Computed values

With PBEsol, we obtain for PdAu5Zn4 [Cmmm] a lowest Γ-point phonon frequency excluding acoustic modes (imaginary reported as negative) of 60.75 1/cm. Calculations on BaGeTeO6 [P-6c2] with SevenNet-l3i5 (machine-learned potential) yield a lowest Γ-point phonon frequency excluding acoustic modes (imaginary reported as negative) of 52.21 1/cm. With SevenNet-0 (machine-learned potential), we obtain for Sn2SeO5 [P-421c] a lowest Γ-point phonon frequency excluding acoustic modes (imaginary reported as negative) of 21.27 1/cm. Calculations on C2H3N [P21/c] (under an applied pressure of 6 GPa) with PET-OMAD-S+D3(BJ) (machine-learned potential) yield a lowest Γ-point phonon frequency excluding acoustic modes (imaginary reported as negative) of 79.14 1/cm. Calculations on HfZrTi2V2Ru2 [P-4m2] with r2SCAN (remark: not the ground state; doubtful) yield a lowest Γ-point phonon frequency excluding acoustic modes (imaginary reported as negative) of 101.2 1/cm. Calculations on KLaI4 [P4/mmm] with LDA+SOC yield a lowest Γ-point phonon frequency excluding acoustic modes (imaginary reported as negative) of 32.68 1/cm. Calculations on ZnHg5S2Te4 [P3m1] with PBEsol yield a lowest Γ-point phonon frequency excluding acoustic modes (imaginary reported as negative) of 15.40 1/cm. Calculations on MnPd3Au4 [Immm] with MACE-MPA-0 (machine-learned potential) yield a lowest Γ-point phonon frequency excluding acoustic modes (imaginary reported as negative) of 64.16 1/cm. Calculations on Au8Zn2Cd [C2/m] with MACE-MPA-0 (machine-learned potential) yield a lowest Γ-point phonon frequency excluding acoustic modes (imaginary reported as negative) of 35.79 1/cm. Calculations on Sc4AsTe4 [C2/m] with PET-OMAD-S (machine-learned potential) yield a lowest Γ-point phonon frequency excluding acoustic modes (imaginary reported as negative) of 63.37 1/cm. With PBEsol, we obtain for YLuIn2Al4 [P4/mmm] a lowest Γ-point phonon frequency excluding acoustic modes (imaginary reported as negative) of 83.75 1/cm. Calculations on SrSc2HfO6 [R-3] with MACE-MPA-0+D3(BJ) (machine-learned potential) yield a lowest Γ-point phonon frequency excluding acoustic modes (imaginary reported as negative) of 92.82 1/cm. With PBEsol, we obtain for Pb2SnTiO6 [R3m] a lowest Γ-point phonon frequency excluding acoustic modes (imaginary reported as negative) of -101.0 1/cm. With rev-vdW-DF2, we obtain for K2O [R-3m] a lowest Γ-point phonon frequency excluding acoustic modes (imaginary reported as negative) of 60.06 1/cm. With PBEsol, we obtain for Ba2CaN2 [I4/mmm] a lowest Γ-point phonon frequency excluding acoustic modes (imaginary reported as negative) of -105.5 1/cm. Calculations on Ba2UCu2S5 [C2/m] with PET-OMat-S+D3(BJ) (machine-learned potential) yield a lowest Γ-point phonon frequency excluding acoustic modes (imaginary reported as negative) of 65.41 1/cm. With PBEsol, we obtain for VIrCoNi [Pmmm] a lowest Γ-point phonon frequency excluding acoustic modes (imaginary reported as negative) of 150.2 1/cm. With MACE-MPA-0 (machine-learned potential), we obtain for W2Co4CuNi [P4/nmm] a lowest Γ-point phonon frequency excluding acoustic modes (imaginary reported as negative) of 73.63 1/cm. Calculations on Ni4CuSe8 [F-43m] with PET-OMat-S (machine-learned potential) yield a lowest Γ-point phonon frequency excluding acoustic modes (imaginary reported as negative) of 81.81 1/cm. With MACE-MPA-0 (machine-learned potential), we obtain for Y2TiFe3Ge4 [C222] a lowest Γ-point phonon frequency excluding acoustic modes (imaginary reported as negative) of 48.65 1/cm. Calculations on chalcopyrite LiAlTe2 (same cell size and shape as LiGaTe2) with PBEsol yield a lowest Γ-point phonon frequency excluding acoustic modes (imaginary reported as negative) of 44.84 1/cm, an average electronic part of the relative permittivity of 6.319, a directionally averaged long-wavelength refractive index of 2.514 and a signed birefringence (nε − nω) of 0.067. With MACE-MPA-0 (machine-learned potential), we obtain for In2Sc3Ga2N7 [I4mm] a lowest Γ-point phonon frequency excluding acoustic modes (imaginary reported as negative) of -172.2 1/cm. Calculations on CH3N3O2S [P-1] with PET-MAD-S 1.6+D3(BJ) (machine-learned potential) yield a lowest Γ-point phonon frequency excluding acoustic modes (imaginary reported as negative) of 55.56 1/cm. With r2SCAN, we obtain for NiCo6Ge [P-6m2] a lowest Γ-point phonon frequency excluding acoustic modes (imaginary reported as negative) of 108.2 1/cm. Calculations on Cs2HAuCl6 [I4/mmm] with PET-OMat-S (machine-learned potential) yield a lowest Γ-point phonon frequency excluding acoustic modes (imaginary reported as negative) of 24.51 1/cm. Calculations on Y2Ag2Al3 [C2/m] with PET-OMat-S (machine-learned potential) yield a lowest Γ-point phonon frequency excluding acoustic modes (imaginary reported as negative) of 84.80 1/cm. With PET-OMat-S (machine-learned potential), we obtain for Ti2Sn3 [Fdd2] a lowest Γ-point phonon frequency excluding acoustic modes (imaginary reported as negative) of 47.44 1/cm. Calculations on RuNiF6 [R-3] with MACE-MPA-0 (machine-learned potential) yield a lowest Γ-point phonon frequency excluding acoustic modes (imaginary reported as negative) of 113.2 1/cm. With PET-OMat-S (machine-learned potential), we obtain for U2Mn [P6/mmm] a lowest Γ-point phonon frequency excluding acoustic modes (imaginary reported as negative) of -85.06 1/cm. With r2SCAN+D3(BJ), we obtain for C7H3F2N [P21/m] a lowest Γ-point phonon frequency excluding acoustic modes (imaginary reported as negative) of 44.37 1/cm. With SevenNet-0 (machine-learned potential), we obtain for CsGaCl3 [Fm-3m] a lowest Γ-point phonon frequency excluding acoustic modes (imaginary reported as negative) of 32.68 1/cm. With HSE06, we obtain for Lu4CGa2 [I4/mmm] a lowest Γ-point phonon frequency excluding acoustic modes (imaginary reported as negative) of 73.99 1/cm.